DFT results

the gas-phase dissociative electron attachment e⁻ + GaCl2(OMe) → GaCl(OMe)⁻ + Cl was studied in ωB97M-V//ωB97X-D3(BJ) (remark: not checked against measurements), where its thermochemical threshold energy at 0 K equals 1.46 eV. Within CCSD(T)//ωB97X-D3(BJ), the F⁻ + RuF₂⁺ ion-pair channel of gas-phase RuF₃ under electron impact (remark: not checked against measurements) is found to have a thermochemical threshold energy at 0 K of 10.26 eV. the reaction Ru(MeCp)2(g) + 17 CH3CH2OH(g) → Ru(s) + 17 CH3CHO(g) + 12 CH4(g) was studied in r2SCAN+rVV10//rev-vdW-DF2 (remark: this method missed its lab check, putting depositions too far uphill), where its electronic reaction energy equals 3.05 eV, its reaction free energy with each gas at 1 bar (200 °C) equals -7.15 eV, its reaction free energy with each gas at 1 bar (300 °C) equals -8.86 eV and its reaction free energy with each gas at 1 bar (400 °C) equals -10.56 eV. the gas-phase dissociation Mn2(CO)10 → Mn(CO)5 + Mn(CO)5 was studied in r2SCAN-D4//ωB97X-D3(BJ) (remark: not checked against measurements), where its bond dissociation energy at 0 K equals 1.65 eV. Pd substituting for Ta in amorphous TaN (site-averaged) was studied in PBEsol on r2SCAN geometries (remark: not checked against measurements; a learned potential made the glass), where its substitution energy (against bulk Pd and bulk Ta) equals 2.40 eV. The reaction C5H7O2* + H2 → Hacac + H* at a full inhibitor layer of acetylacetone (enol) (bound by Hacac + NH2* → C5H7O2* + NH3; 3.4 per nm²) on non-crystalline Si$_3$N$_4$ with 4.3 surface NH$_2$ and 4.3 surface NH per square nanometer (cell footprint 1.16 nm²) was studied in r2SCAN+rVV10 (remark: one patch of a glass that a learned potential made; the slab has a lower form), where its H-O distance at the transition state (a bond that the reaction forms) equals 1.26 Å, its H-Si distance at the transition state (a bond that the reaction forms) equals 1.75 Å, its H-H distance at the transition state (a bond that the reaction breaks) equals 0.97 Å, its O-Si distance at the transition state (a bond that the reaction breaks) equals 1.77 Å, its lower bound on the transition state's imaginary frequency equals 815 cm-1 and its zero-point correction to the transition-state energy (relative to the separated reactants) equals 0.11 eV. CH$_3$NH$_2$* on Al/Rh-terminated RhAl(110) was studied in RPBE//rev-vdW-DF2 (remark: the same calculation in rev-vdW-DF2 missed its lab check), where its adsorption energy (negative if bound) equals -0.49 eV and its formation energy (against CH4(g), NH3(g) and H2(g)) equals 0.67 eV. An O atom (bonded to 2 In and 1 Ga; 2.87 Å from the defect) at interstitial H (charge -1; as a hydroxyl; nearest metals In at 2.6 Å, In at 2.6 Å, Zn at 2.7 Å, In at 2.8 Å and In at 2.8 Å) in amorphous oxide with a metal composition of In:Ga:Zn = 4:1:1 was studied in HSE06 on r2SCAN geometries (remark: such values missed their lab check; a learned potential made the glass; metals trap two of the electrons, and in HSE06 such forms are almost never as stable as charge +1), where its quadrupole coupling C_Q of ¹⁷O equals 5.33 MHz. The Li-Ge pair (Li$_{i}$–Ge$_{Si}$) in Si-I (charge +1, atom: Ge with 4 Si at 2.38 to 2.44 Å and 1 Li at 2.44 Å, part of the defect) was studied in HSE06 ΔSCF on r2SCAN geometries (remark: such values missed their lab check; one k-point can split like atoms by about 0.3 eV), where its core-level Ge 2p binding-energy shift (relative to Ge on Si's site at charge 0) equals 0.52 eV. Within HSE06 ΔSCF on r2SCAN geometries, a Ga atom (neighbours O at 1.84, 1.85, 1.85 and 1.90 Å; nearest metal Ga at 2.82 Å; 2.01 Å from the defect) at an O vacancy (charge +2; the missing O was bonded to 3 Ga; nearest metals Ga at 2.0 Å, Ga at 2.1 Å, Ga at 2.7 Å, Ga at 3.0 Å and Ga at 3.0 Å) in amorphous-phase Ga$_2$O$_3$ (remark: not checked against measurements; a learned potential made the glass; without the cell's charged background, about 0.2 eV higher per unit of positive charge) is found to have a core-level Ga 2p binding-energy shift (relative to its element's mean in the defect-free film) of 0.19 eV. wurtzite AlN with Dy on 16.7% of the cation sites (stress-free, one quasi-random Al40Dy8N48 cell, uniform polarization reversal through the layered hexagonal structure) was studied in r2SCAN+rVV10, where its mean travel of the anions relative to the cations equals 1.158 Å and its effective charge of an anion over its travel equals -2.98 e. initially unpassivated tungsten (110) surface with chlorine adsorbed to an areal density of 7.1 atoms/nm² (simulation cell with a 0.85 nm² cross-section parallel to the surface) was studied in RPBE//r2SCAN+rVV10 (remark: r2SCAN+rVV10 missed its lab check on level shifts), where its work function equals 4.24 eV and its change in work function from the unmodified surface equals -0.41 eV. C in place of one Ti atom 2.2 Å below the TiN(100) surface (optimized geometry has C off its nominal site) was studied in BEEF-vdW on rescaled rev-vdW-DF2 geometries (remark: the same calculation in rev-vdW-DF2 missed its lab check on pure metals; metastable, as a structure with a displaced host atom lies over 1 eV lower), where its substitution energy (C taken from gaseous CH4 minus 2 H2, Ti returned to solid Ti) equals 7.93 eV. Within DFT (r2SCAN), Rh on Ir's site at the top of the slip by 1/6[11-2] on (111) in Ir [Fm-3m] (remark: not checked against measurements) is found to have a segregation energy (on the site nearest the fault plane, negative if bound) of -0.057 eV and a change in the fault energy per 1% of sites (estimated for a dilute random solution) of -1.8 mJ/m². antipolar orthorhombic Pbca Hf$_{0.5}$Zr$_{0.5}$O$_2$ with an ytterbium cation fraction of 18.8% and a compensating oxygen-vacancy concentration of 4.69% of O sites (fully relaxed Hf$_{13}$Zr$_{13}$Yb$_6$O$_{61}$ supercell, one special quasi-random structure) was studied in DFT (r2SCAN) (remark: not checked against measurements; the polar phase is strongly distorted; a more distorted form of the stress-free antipolar phase is lower), where its energy relative to the polar Pca21 phase equals -4.3 meV per formula unit. Within DFT (r2SCAN), an O atom (bonded to 3 In and 1 Ga; 3.69 Å from the defect) at interstitial H (charge +1; as a hydroxyl; nearest metals In at 2.6 Å, Zn at 2.7 Å, In at 2.7 Å, In at 2.7 Å and In at 2.8 Å) in amorphous In-Ga-Zn oxide (In:Ga:Zn = 2:1:2) (remark: not checked against measurements; a learned potential made the glass; without the cell's charged background, about 0.2 eV higher per unit of positive charge; with the core hole its sign may differ) is found to have an initial-state O 1s binding-energy shift (relative to its element's mean in the defect-free film) of -0.02 eV and an initial-state O 1s binding-energy shift (relative to the same atom without the defect) of 0.10 eV. a freestanding HfO$_2$ membrane with (100) faces and 6 cation layers, derived from the centrosymmetric Pbcn polymorph (Miller indices referred to a 4.9 × 5.7 × 5.2 Å cell, clean surface) was studied in r2SCAN+rVV10 (remark: not checked against measurements), where its mean bond length in cation layer 1 (counted from the surface, mean of both faces) equals 2.010 Å, its mean bond length in cation layer 2 (counted from the surface, mean of both faces) equals 2.081 Å and its mean bond length in cation layer 3 (counted from the surface, mean of both faces) equals 2.081 Å. A surface Al atom (bonded to 6 Ru and 4 Al, and to 2 C and Ru of the adsorbate; 0.1 Å below the adsorbate-free surface's top heavy atom) beside reacted tricarbonyl(2,3-dimethylbutadiene)ruthenium (split into C8H10O2Ru (on Al and Ru) and CO (on Ru)) on bare RuAl(110) surface (1.00 nm⁻² coverage) was studied in r2SCAN on r2SCAN+rVV10 geometries (remark: other products may be lower), where its Bader charge of Al (ground state) equals 2.05 e and its Bader charge of Al (with the core hole, counting its charge) equals 0.74 e. Within LC-ωPBE-D3(BJ)/SMD//B3LYP-D4, the aqueous cleavage of the Si-Sn bond of SiH2(OH)-SnH3 (a cluster model of SiGeSn) by HF (3 further explicit waters, etchant at 1 mol/L, associative path) (remark: this method missed its lab check) is found to have a Gibbs energy of the reactant complex relative to the separated reactants (25 °C) of 21.8 kJ/mol, a Gibbs energy of the first intermediate relative to the separated reactants (adduct, 25 °C) of 57.1 kJ/mol, a Gibbs energy of the second intermediate relative to the separated reactants (adduct, 25 °C) of 12.9 kJ/mol, a Gibbs energy of the third transition state relative to the separated reactants (Si-Sn breaks and H transfer, 25 °C) of 51.2 kJ/mol, a Gibbs energy of the third intermediate relative to the separated reactants (with the bond broken and a new group on the center, 25 °C) of 45.7 kJ/mol and a Gibbs energy of the fourth transition state relative to the separated reactants (H transfer, 25 °C) of 38.6 kJ/mol. Within DFT (r2SCAN), an O atom (bonded to 3 In; to 2 In and 1 Zn without the defect; 1.52 Å from the defect) at interstitial H (charge -1; as a hydroxyl; nearest metals Zn at 2.3 Å, In at 2.6 Å, In at 2.8 Å, Zn at 2.9 Å and In at 2.9 Å) in amorphous oxide with a metal composition of In:Ga:Zn = 5:1:6 (remark: not checked against measurements; a learned potential made the glass; it may ionize in a larger cell; metals trap two of the electrons, and in HSE06 such forms are almost never as stable as charge +1; without the cell's charged background, about 0.2 eV higher per unit of positive charge; with the core hole its sign may differ) is found to have an initial-state O 1s binding-energy shift (relative to its element's mean in the defect-free film) of -0.39 eV and an initial-state O 1s binding-energy shift (relative to the same atom without the defect) of -0.34 eV. Ta_ad on Si-terminated Ta$_2$Si(211) (CuAl$_2$ prototype) (ideal truncation of the bulk crystal) was studied in DFT (PBEsol) (remark: not checked against measurements; its lowest form is Ta on Si's site plus Si adatom; another, rearranged cut of this plane is lower; this ideal face wouldn't be stable in equilibrium), where its effective formation energy (against the bulk, stoichiometric crystal at 300 °C) equals 1.01 eV. Within r2SCAN+rVV10//rev-vdW-DF2, the surface reaction CH$_3$NCH$_2$_ads → CH$_2$NCH$_2$_ads + H_ads on single-crystal Cu(111) (remark: the same calculation in rev-vdW-DF2 missed its lab check) is found to have an activation barrier from the adsorbed reactant of 0.99 eV and an energy of the transition state relative to the gas-phase reactant of 0.00 eV. A Cl atom (in Cl2Zr; bonded to Zr; accepting an H bond from O) of the adsorbed product of the step O-H* + O-ZrCl3* → (O)2ZrCl2* + HCl (earlier: ZrCl4 binds at O-H and loses Cl as HCl) on hydroxylated alpha-phase Al$_2$O$_3$ (0001) with 15.3 × 10¹⁴ bridging OH groups per cm² (0.73 nm⁻² coverage) was studied in r2SCAN on r2SCAN+rVV10 geometries (remark: the product may have lower forms), where its Bader charge of Cl (ground state) equals -0.73 e, its Bader charge of Cl (with the core hole, counting its charge) equals 0.04 e and its adsorbate's gain of Bader electrons with the core hole (which overstates the charge transfer) equals 0.23. Within r2SCAN+rVV10, an N atom (bonded to 2 C and Sn, and to Si of the surface; N-C 1.48 to 1.49 Å, N-Sn 2.33 Å, N-surface Si 1.94 Å) of intact adsorbed Sn(NMe2)4 on bare CoSi2(111), ending in a Si-Co-Si trilayer (coverage 0.91 per nm²) (remark: partly dissociated, with a bond stretched by over 18%; at best metastable, as a reacted form is lower) is found to have a height above the adsorbate-free surface's top heavy atom of 1.9 Å. Within DFT (r2SCAN), an O vacancy with added F near the interface of La-doped HfO2/SiO2 on Si(001) (0.2 Å into the amorphous HfO2 from interface 2, the first interface of SiO2 with HfO2) (remark: one site in one model; includes a wider rearrangement of the stack; a lower structure may be missing; not checked against measurements) is found to have a binding energy (positive if bound) relative to interstitial F 4.0 Å into the amorphous HfO2 (Fermi level at the VBM of Si) of 0.48 eV, a binding energy (positive if bound) relative to interstitial F 4.0 Å into the amorphous HfO2 (Fermi level at mid-gap of Si) of 0.48 eV and a binding energy (positive if bound) relative to interstitial F 4.0 Å into the amorphous HfO2 (Fermi level at the CBM of Si) of 0.48 eV. The etch step (*O)3SiF + HF(g) → (*O)2SiF2 + *OH (HF breaking the Si-O back bond) on OH-terminated a-SiO$_2$, 4.1 OH/nm² (site with one Si atom initially bonded to one F (1.59 Å) and three O (1.60, 1.63, 1.63 Å), 1.45 nm² surface cell) was studied in ωB97M-V//r2SCAN+rVV10 (remark: not checked against measurements; one patch of a glass that a learned potential made; one site of one small amorphous model; the reference surface relaxed to a lower form; the surface is metastable, as it has a lower form), where its adsorption energy before reaction (negative if bound) equals -0.50 eV, its reaction energy (from the separated reactants to the product) equals -1.06 eV and its reaction energy (from the separated reactants to the product, at the best site found) equals -1.61 eV. Within DFT (r2SCAN), a Zn atom (neighbours O at 1.93, 2.00 and 2.02 Å; H at 1.96 Å; nearest metal Ga at 2.92 Å; 1.96 Å from the defect) at an O vacancy holding one H (charge 0; as H on metal; the missing O was bonded to 2 Ga and 1 Zn; nearest metals Ga at 1.8 Å, Zn at 2.0 Å, Ga at 2.9 Å, Zn at 3.0 Å and Zn at 3.1 Å) in non-crystalline Ga-Zn oxide of metal composition Ga:Zn = 1:1 (remark: not checked against measurements; a learned potential made the glass; the isotropic part lacks core polarization; this form is never the stable one in HSE06) is found to have an isotropic ⁶⁷Zn hyperfine coupling of 83.5 MHz, a principal ⁶⁷Zn hyperfine value (smallest in size) of 75.1 MHz, a principal ⁶⁷Zn hyperfine value (middle in size) of 82.1 MHz and a principal ⁶⁷Zn hyperfine value (largest in size) of 93.3 MHz. the bimolecular gas-phase exchange In(CH$_3$)$_3$ + SiH$_2$Cl$_2$ → In(CH$_3$)$_2$Cl + SiH$_2$ClCH$_3$ was studied in PW6B95-D3(BJ)//ωB97X-D3(BJ) (remark: not checked against measurements), where its reaction enthalpy at 298 K equals -78.4 kJ/mol. gaseous GeN (name: germanium mononitride) was studied in ωB97X-D3(BJ), where its Hirshfeld charge on the Ge atom equals 0.36 e, its Hirshfeld charge on the N atom equals -0.36 e, its Hirshfeld spin population on the Ge atom equals 0.15 and its Hirshfeld spin population on the N atom equals 0.84. An O atom (bonded to 3 Hf at 1.98 to 2.23 Å; 1.4 Å from the defect's centre; 4.5 Å into the amorphous HfO2 from the interface) at interstitial H (charge +1; 3.7 Å into the amorphous HfO2 from the interface) in a stack of a-HfO$_2$ on monolayer MoS$_2$ was studied in r2SCAN ΔSCF on HSE06+D3(BJ) geometries (remark: atoms' shifts narrowly missed their lab check; one small model of the interface), where its core-level O 1s binding-energy shift (relative to the same atom without the defect) equals 0.57 eV. Within r2SCAN+rVV10, a surface Zr atom (bonded to 6 O, and to O of the adsorbate; 1.6 Å below the adsorbate-free surface's top heavy atom; one of 2 alike) beside intact adsorbed HCOOH on hydroxylated monoclinic ZrO2(-111), with 4.5 bridging OH per nm² (coverage 0.75 per nm²) (remark: at best metastable, as a reacted form is lower; a bond of the surface opens) is found to have a shortest bond length Zr-O of 2.00 Å, a longest bond length Zr-O of 2.32 Å and a bond length Zr-O (to the adsorbate) of 2.75 Å. the hcp Ru(0001) / 4 atomic planes of W2N (fcc metal with ordered N in half of its octahedral holes)(001) / hcp Ru(0001) junction (bottom/middle/top, surface cell ratio 15:5:15, ε$_{max}$ = 2.4%, in-plane rotation of close-packed rows between adjacent crystals 4° (lower interface), 4° (upper interface)) was studied in r2SCAN + Landauer transport (remark: this method missed its lab check on sharp joins of pure metals; an idealized interface; a layer is distorted or partly rebuilt; a lower structure may exist), where its specific resistance equals 2.56 fΩ m², its mean electron reflection probability equals 81.3 % and its Landauer conductance per area equals 0.3170 ×10¹⁵ S/m².